Simulation summary

compound & case & functional & remark & result \\
\hline
Cl-substituted a-HfO2 that started with 6.7 OH per nm², with 1.7 Cl per nm² replacing OH & recoil ejection of Hf from the surface, 0 K, 1.19 nm² cell, Hf kicked outward along the normal, 6 Hf-O and 1 Hf-Cl bonds to the surface, 3.57 Å below the topmost atom & r2SCAN+rVV10 on r2SCAN geometries & not checked against measurements; a learned potential made the glass & E_removal (neutral Hf to infinite separation, unrelaxed) 25.20 eV \\
pristine GaSb(110) & recoil ejection of Ga from the surface, Ga atom 0.77 Å below the topmost atom, with 3 Ga-Sb bonds to the surface, recoil along the outward surface normal, 1.58 nm² cell, 0 K & DFT (r2SCAN) & not checked against measurements & E_removal (neutral Ga to infinite separation, unrelaxed) 4.87 eV \\
H/Ge(100)-(2×1) (two H per dimer, one on each atom) & recoil ejection of Ge from the surface, 0 K, 1.28 nm² cell, Ge kicked outward along the normal, 4 Ge-Ge bonds to the surface, 2.72 Å below the topmost atom & r2SCAN+rVV10 on r2SCAN geometries & the same calculation in r2SCAN missed its lab check on differences between elements' cohesive energies & E_removal (neutral Ge to infinite separation, unrelaxed) 7.79 eV \\
hydroxylated monoclinic ZrO2(001), with 7.5 bridging OH per nm² & recoil ejection of H from the surface, kick along the outward normal to the H atom, which has 1 H-O bond to the surface and is outermost, 1.07 nm² cell at 0 K & DFT (r2SCAN) & not checked against measurements & E_removal (neutral H to infinite separation, unrelaxed) 5.12 eV \\
(111) surface of copper, initially bare, with 13.7 oxygen atoms added per square nanometer & recoil ejection of O from the surface, momentum imparted along the outward normal to the topmost atom, O, held to the surface by 3 O-Cu bonds, 0.66 nm² surface cell at 0 K & PBEsol on r2SCAN geometries & the same calculation in r2SCAN missed its lab check on differences between elements' cohesive energies & E_removal (neutral O to infinite separation, unrelaxed) 7.10 eV \\
α-quartz SiO2(0001) bearing 9.7 geminal silanols/nm² in which 9.7 OH/nm² were exchanged for Cl & recoil ejection of OSiCl3 from the surface, 1.44 nm² cell, 0 K, initial velocity along the outward normal given to the whole OSiCl3 unit, which is anchored by 1 O-Si bond and whose O sits 2.95 Å below the top atom & HSE06 on r2SCAN geometries & not checked against measurements & frozen-fragment dissociation energy for loss of neutral OSiCl3 5.29 eV \\
initially bare Al(110), then modified (added Cl: 2.2 per nm²) & recoil ejection of Cl from the surface, kick along the outward normal to the Cl atom, which has 1 Cl-Al bond to the surface and is outermost, 0.90 nm² cell at 0 K & r2SCAN+rVV10 on r2SCAN geometries & the same calculation in r2SCAN missed its lab check on differences between elements' cohesive energies & E_removal (neutral Cl to infinite separation, unrelaxed) 3.88 eV \\
Si(111), with one Cl on each top Si atom, then modified (Cl replaced by F: 2.6 per nm²) & recoil ejection of SiF from the surface, kick along the outward normal to the group SiF as a whole, which has 3 Si-Si bonds to the surface and whose Si lies 2.06 Å below the highest atom, 1.15 nm² cell at 0 K & HSE06 on r2SCAN geometries & the same calculation in r2SCAN missed its lab check on differences between elements' cohesive energies & frozen-fragment dissociation energy for loss of neutral SiF 6.27 eV \\
zinc-blende ZnS(110), with one H2S for each top Zn, a third of them split into SH and H & recoil ejection of H2S from the surface, 1.22 nm² cell, 0 K, initial velocity along the outward normal given to the whole H2S unit, which is anchored by 1 S-Zn bond and whose S sits 0.76 Å below the top atom & DFT (r2SCAN) & not checked against measurements & frozen-fragment dissociation energy for loss of neutral H2S 0.94 eV \\
(0001) surface of ruthenium, initially bare, with 11.9 oxygen atoms added per square nanometer & recoil ejection of RuO from the surface, RuO kicked as a unit along the outward surface normal, shared ligands included, bound by 9 Ru-Ru, 2 Ru-O and 2 O-Ru bonds, Ru 1.20 Å below the topmost atom, 0.76 nm² supercell, T = 0 K & DFT (r2SCAN) & this method missed its lab check on differences between elements' cohesive energies & frozen-fragment dissociation energy for loss of neutral RuO 10.04 eV \\
(110) surface of molybdenum, initially bare, with 1.2 hydrogen atoms added per square nanometer & recoil ejection of MoH from the surface, kick along the outward normal to the group MoH as a whole with ligands that it shared with its neighbours, which has 10 Mo-Mo and 2 H-Mo bonds to the surface and whose Mo lies 1.11 Å below the highest atom, 0.84 nm² cell at 0 K & r2SCAN+rVV10 on r2SCAN geometries & the same calculation in r2SCAN missed its lab check on differences between elements' cohesive energies & frozen-fragment dissociation energy for loss of neutral MoH 8.92 eV \\
(10-10) surface of AlN with one OH bonded to each surface Al and one H bonded to each surface N & recoil ejection of NH from the surface, COM kick to NH along the outward normal, 3 N-Al bonds to slab, group's N at depth 2.25 Å from topmost atom, A_cell = 0.93 nm², T = 0 K & HSE06 on r2SCAN geometries & not checked against measurements & frozen-fragment dissociation energy for loss of neutral NH 7.78 eV \\